Computed values

Task: estimate the PBEsol+DMFT result for C15 NbCo2 (Fd-3m).
Answer: max. long-lived d moment (PM state) 0.258 Bohr magnetons, largest instantaneous d-electron local moment 1.756 Bohr magnetons and mass enhancement m*/m 1.401

Task: estimate the PBEsol+DMFT result for TaCr2Ga (P4/mmm).
Answer: max. long-lived d moment (PM state) 1.242 Bohr magnetons, largest instantaneous d-electron local moment 2.323 Bohr magnetons and mass enhancement m*/m 2.477

Q: What does PBEsol+DMFT give for WC-type MoC (-0.75% isotropic strain within the (0001) plane)?
A: The max. long-lived d moment (PM state) is 0.020 Bohr magnetons, the largest instantaneous d-electron local moment is 1.702 Bohr magnetons and the mass enhancement m*/m is 1.059.

Task: estimate the PBEsol+DMFT result for C12H12Br4CuN2 (P-1) (P = 2 GPa).
Answer: max. long-lived d moment (PM state) 0.207 Bohr magnetons and largest instantaneous d-electron local moment 0.552 Bohr magnetons

Q: What does PBEsol+DMFT give for L12 CrPt3 (Pm-3m)?
A: The max. long-lived d moment (PM state) is 3.369 Bohr magnetons and the largest instantaneous d-electron local moment is 3.649 Bohr magnetons.

Task: estimate the PBEsol+DMFT result for ε-Fe3Ge (uniaxial [0001] strain of +1.2%).
Answer: max. long-lived d moment (PM state) 1.390 Bohr magnetons, largest instantaneous d-electron local moment 2.147 Bohr magnetons and mass enhancement m*/m 3.478

Task: estimate the PBEsol+DMFT result for NbW3Se7Te (P3m1).
Answer: max. long-lived d moment (PM state) 0.238 Bohr magnetons, largest instantaneous d-electron local moment 1.711 Bohr magnetons and mass enhancement m*/m 1.119

Task: estimate the PBEsol+DMFT result for Co2Ga2Se5 (P-3m1) (P = 3 GPa).
Answer: max. long-lived d moment (PM state) 0.870 Bohr magnetons, largest instantaneous d-electron local moment 1.556 Bohr magnetons and mass enhancement m*/m 3.224

Task: estimate the PBEsol+DMFT result for MnPd2PtNi4 (P4/mmm).
Answer: max. long-lived d moment (PM state) 3.837 Bohr magnetons and largest instantaneous d-electron local moment 3.949 Bohr magnetons

Q: What does PBEsol+DMFT give for SrPd2AsP3 (Imm2)?
A: The max. long-lived d moment (PM state) is 0.000 Bohr magnetons, the largest instantaneous d-electron local moment is 0.712 Bohr magnetons and the mass enhancement m*/m is 1.018.

Q: What does PBEsol+DMFT give for NiCo5Ge3 (P6_3/mcm) (P = 4 GPa)?
A: The max. long-lived d moment (PM state) is 0.347 Bohr magnetons, the largest instantaneous d-electron local moment is 1.447 Bohr magnetons and the mass enhancement m*/m is 1.581.

Q: What does PBEsol+DMFT give for Ni2Se3 (Cmcm)?
A: The max. long-lived d moment (PM state) is 0.055 Bohr magnetons and the largest instantaneous d-electron local moment is 0.984 Bohr magnetons.

Q: What does PBEsol+DMFT give for BaVMnP2 (I-4m2)?
A: The max. long-lived d moment (PM state) is 1.909 Bohr magnetons and the largest instantaneous d-electron local moment is 2.601 Bohr magnetons.

Task: estimate the PBEsol+DMFT result for Cr3PtAu4 (P2/m) (uniaxially strained by +2.4% along [100], zero transverse strain).
Answer: max. long-lived d moment (PM state) 4.380 Bohr magnetons and largest instantaneous d-electron local moment 4.458 Bohr magnetons

Task: estimate the PBEsol+DMFT result for ReCo2Ge (Fm-3m) (at the lattice parameters of MnCo2Ge).
Answer: max. long-lived d moment (PM state) 0.345 Bohr magnetons, largest instantaneous d-electron local moment 1.410 Bohr magnetons and mass enhancement m*/m 1.368

Q: What does PBEsol+DMFT give for Ta2VFe3 (R-3m) (+4.5% equibiaxial strain in (0001), other strain components zero)?
A: The max. long-lived d moment (PM state) is 0.513 Bohr magnetons, the largest instantaneous d-electron local moment is 1.883 Bohr magnetons and the mass enhancement m*/m is 1.437.

Task: estimate the PBEsol+DMFT result for Mn3Fe2Pt (P3m1) (remark: not the ground state).
Answer: max. long-lived d moment (PM state) 3.641 Bohr magnetons and largest instantaneous d-electron local moment 3.779 Bohr magnetons

Q: What does PBEsol+DMFT give for Rb2LiCrI6 (P-3m1) (-0.75% isotropic strain within the (0001) plane)?
A: The max. long-lived d moment (PM state) is 3.330 Bohr magnetons and the largest instantaneous d-electron local moment is 3.516 Bohr magnetons.

Task: estimate the PBEsol+DMFT result for ScMnRh2 (P4/mmm).
Answer: max. long-lived d moment (PM state) 3.888 Bohr magnetons and largest instantaneous d-electron local moment 4.001 Bohr magnetons

Task: estimate the PBEsol+DMFT result for ZrMnZn3Hg (R3m) (uniaxially strained by +2.4% along [0001], zero transverse strain).
Answer: max. long-lived d moment (PM state) 2.477 Bohr magnetons and largest instantaneous d-electron local moment 3.007 Bohr magnetons

Q: What does PBEsol+DMFT give for NbPt (Pmma) (shear strain of +3.6% between the [010] and [001] directions)?
A: The max. long-lived d moment (PM state) is 0.148 Bohr magnetons, the largest instantaneous d-electron local moment is 1.742 Bohr magnetons and the mass enhancement m*/m is 1.122.

Task: estimate the PBEsol+DMFT result for PbVO3 (P4/mmm).
Answer: max. long-lived d moment (PM state) 0.428 Bohr magnetons, largest instantaneous d-electron local moment 1.587 Bohr magnetons and mass enhancement m*/m 1.650

Q: What does PBEsol+DMFT give for In3TiCu2O6 (C2/m)?
A: The max. long-lived d moment (PM state) is 0.721 Bohr magnetons, the largest instantaneous d-electron local moment is 1.515 Bohr magnetons and the mass enhancement m*/m is 1.966.

Q: What does PBEsol+DMFT give for HfV2SnS8 (P2/m) (at the lattice parameters of TiV2SnS8)?
A: The max. long-lived d moment (PM state) is 0.971 Bohr magnetons, the largest instantaneous d-electron local moment is 1.939 Bohr magnetons and the mass enhancement m*/m is 1.722.